Calculated properties

* single-silanol α-cristobalite SiO2(101) (4.9 nm⁻²) dosed with 2.5 nm⁻² HF, one impact of a neutral 25 eV Ar atom, impinging along the normal, aimed 0.1 Å from the highest Si, with the line 0.65 Å from an F atom 0.4 Å over the top and 0.10 Å from an Si atom 1.1 Å under the top, surface at 0 K, at maximum projectile force: r2SCAN molecular dynamics (remark: the total energy wasn't well conserved; one trajectory, not a mean) kinetic energy of the projectile 12.82 eV
* *HCOOH → *CHOH + *O on Rh(111) predosed with fluorine to 9.9 atoms nm⁻², 1.01 nm² of surface per periodic cell: harmonic transition-state theory on optB88-vdW//rev-vdW-DF2 (remark: the same calculation in rev-vdW-DF2 missed its lab check on clean surfaces' barriers; the barrier may be too high, as the path starts above the reactants' lowest state; only an estimate, as no saddle converged) log10 of the forward rate constant in s⁻¹ (200 °C) -15.6, log10 of the forward rate constant in s⁻¹ (300 °C) -10.7, log10 of the forward rate constant in s⁻¹ (400 °C) -7.2, log10 of the backward rate constant in s⁻¹ (300 °C, per site at unit coverages) -1.9, log10 of the reaction probability per collision from the gas (300 °C, if the layer doesn't block it) -15.1
* amorphous indium gallium zinc oxide with an atomic ratio of In:Ga:Zn = 1:3:6, In atom (neighbours O at 2.08, 2.10 and 2.14 Å; nearest metal Zn at 2.96 Å; 3.41 Å from the defect) with the most spin in its sphere at an O vacancy holding one H (charge 0; as H on metal; the missing O was bonded to 4 Zn; nearest metals Zn at 1.8 Å, Zn at 2.2 Å, Zn at 2.8 Å, Zn at 2.9 Å and In at 3.4 Å): LAK on r2SCAN geometries (remark: a learned potential made the glass; it may ionize in a larger cell; this form is never the stable one in HSE06) net s spin on the atom (in its PAW sphere) 0.211 electrons, net p spin on the atom (in its PAW sphere) 0.058 electrons, net d spin on the atom (in its PAW sphere) -0.003 electrons
* cathodic half-reaction [Ni(NH3)4(H2O)2]³⁺ + e⁻ → [Ni(NH3)4(H2O)2]²⁺ in aqueous medium: PBE0-D3(BJ)/SMD//B3LYP-D4 with no outer waters and a literature proton hydration energy (remark: the same calculation in ωB97M-V/SMD missed its lab check; the method's mean absolute error on like measurements is 0.38 V) standard reduction potential vs SHE 1.88 V